Simulation summary

formula & symmetry & theory & result \\
\hline
Cu(NO$_{3}$)$_{2}$ (copper dinitrate) & P$\bar{1}$ & r²SCAN+rVV10 & elastic tensor component C$_{24}$ 1.8 GPa; elastic tensor component C$_{25}$ -3.4 GPa; elastic tensor component C$_{26}$ -0.1 GPa; elastic tensor component C$_{34}$ 3.9 GPa; elastic tensor component C$_{35}$ -1.3 GPa; elastic tensor component C$_{36}$ -1.0 GPa \\
SrGa$_{4}$Se$_{7}$ & Pmn2$_{1}$ & r²SCAN+rVV10 & gallium 4s occupation number per atom 1.0; gallium 4s band centre (filled states only, valence band top at zero) -6.99 eV; gallium 4p occupation number per atom 1.7; selenium 4p occupation number per atom 4.6; selenium 4p band centre (filled states only, valence band top at zero) -2.15 eV \\
Fe$_{5}$Al$_{2}$ & R$\bar{3}$m & DFT-r2SCAN & unscreened free-electron (Drude) plasma energy 5.97 eV; lowest bare plasma energy over all polarisations 5.65 eV; −ε′/ε″ (633 nm) 0.22; α$_{s}$ (opaque sample) 38 %; luminous transmittance T$_{lum}$ for a 10 nm thin film 28 %; interband ε$_{2}$ averaged over 800–2500 nm 22 \\
Mn(AsF$_{6}$)$_{2}$ (manganese(II) hexafluoroarsenate) & I$\bar{4}$2d & r²SCAN+U & ab-plane effective electron mass 0.97 m0; effective electron mass in the c direction 0.87 m0 \\
CuMn$_{5}$Se$_{8}$ & F$\bar{4}$3m & DFT-r2SCAN & volume 21.4 Å³/atom \\
LiPdAlF$_{6}$ & P$\bar{3}$1c & DFT-r2SCAN & net spin moment 0.00 μ_B/atom \\
Na$_{3}$Bi$_{2}$SbS$_{6}$ & C2/m & DFT-HSE06 & theoretical E$_{g}$ 1.64 eV \\
Nb$_{2}$CoRh & P4/mmm & DFT-r2SCAN & N_4d(E$_{F}$) of Nb in states/(eV·Nb atom) 0.99; N_3d(E$_{F}$) of Co in states/(eV·Co atom) 0.45; N_4d(E$_{F}$) of Rh in states/(eV·Rh atom) 0.42 \\